First-principles data

Eu-Cd-Sn compound EuCdSn (No. 186), (10-10) face, 16.9 Å film by PBEsol → mean distance to the closest neighbouring atom 3.019 Å, slab thickness d between the centres of the outermost atoms 15.75 Å, smallest interatomic separation 2.869 Å
Y4CuIn (P21/m), (010) surface, 3.5 Å film by r2SCAN → mean distance to the closest neighbouring atom 2.809 Å, slab thickness d between the centres of the outermost atoms 3.102 Å, smallest interatomic separation 2.652 Å
Rb2Cd2SSe2 (C2/m), (110) surface, 8.1 Å film by HSE06 → mean distance to the closest neighbouring atom 2.731 Å, slab thickness d between the centres of the outermost atoms 7.302 Å, smallest interatomic separation 2.421 Å
Ti-Ga compound TiGa (No. 141), (001) face, 4.8 Å film by r2SCAN → mean distance to the closest neighbouring atom 2.604 Å, slab thickness d between the centres of the outermost atoms 2.208 Å, smallest interatomic separation 2.604 Å
CsMgBr3 (cesium magnesium bromide) (No. 194), (10-10) face, 6.5 Å film by HSE06 → mean distance to the closest neighbouring atom 2.864 Å, slab thickness d between the centres of the outermost atoms 4.147 Å, smallest interatomic separation 2.644 Å
TiSnPtS6 (titanium tin platinum sulfide) (No. 146), sheet, 4 layers by r2SCAN+D3(BJ) → mean distance to the closest neighbouring atom 2.410 Å, thickness t measured between outermost atomic centres 20.09 Å, mean interlayer spacing ⟨d⟩ 5.772 Å
Co2PtNi2, (001) film, about 8 Å thick ({110} on the underlying tetragonal axes), with Pd for the outermost Co by PBEsol → mean distance to the closest neighbouring atom 2.469 Å, thickness t measured between outermost atomic centres 7.448 Å, substituent–host NN distance in the slab 2.511 Å
Sc-Zr-Ag compound Sc4ZrAg (No. 123), (110) face, 9.0 Å film by r2SCAN → mean distance to the closest neighbouring atom 2.960 Å, slab thickness d between the centres of the outermost atoms 6.724 Å, smallest interatomic separation 2.843 Å
Ti-Mo-Al compound Ti2MoAl3, (100) film, about 8 Å thick (on the ordered crystal's own axes), with Si for the outermost Al by PBEsol → mean distance to the closest neighbouring atom 2.587 Å, thickness t measured between outermost atomic centres 6.087 Å, substituent–host NN distance in the slab 2.591 Å
As1 Hf4 P1 Sb2 (No. 164), (11-20) face, 9.5 Å film by r2SCAN → mean distance to the closest neighbouring atom 2.612 Å, slab thickness d between the centres of the outermost atoms 8.345 Å, smallest interatomic separation 2.453 Å
ScAu2Si (scandium gold silicide) (No. 63), (001) face, 10.4 Å film by r2SCAN → mean distance to the closest neighbouring atom 2.541 Å, slab thickness d between the centres of the outermost atoms 9.300 Å, smallest interatomic separation 2.355 Å
Dy2 O2 S1 (No. 164), (11-20) face, 3.8 Å film by PBEsol → mean distance to the closest neighbouring atom 2.212 Å, slab thickness d between the centres of the outermost atoms 2.046 Å, smallest interatomic separation 2.082 Å
Sr-Ni compound Sr2Ni3, (100) film, about 8 Å thick, with Eu for the outermost Sr by PBEsol → mean distance to the closest neighbouring atom 2.575 Å, thickness t measured between outermost atomic centres 6.730 Å, substituent–host NN distance in the slab 3.024 Å
C1 Hf1 N2 Nb3 (No. 44), (010) face, 11.1 Å film by r2SCAN → mean distance to the closest neighbouring atom 2.141 Å, slab thickness d between the centres of the outermost atoms 9.200 Å, smallest interatomic separation 2.068 Å
K2AgVS4 (potassium silver vanadium sulfide) (No. 70), (010) face, 12.8 Å film by HSE06 → mean distance to the closest neighbouring atom 2.442 Å, slab thickness d between the centres of the outermost atoms 11.94 Å, smallest interatomic separation 2.129 Å
BaIr4Si4 (I4/m), (001) surface, 8.2 Å film by r2SCAN → mean distance to the closest neighbouring atom 2.446 Å, slab thickness d between the centres of the outermost atoms 6.470 Å, smallest interatomic separation 2.295 Å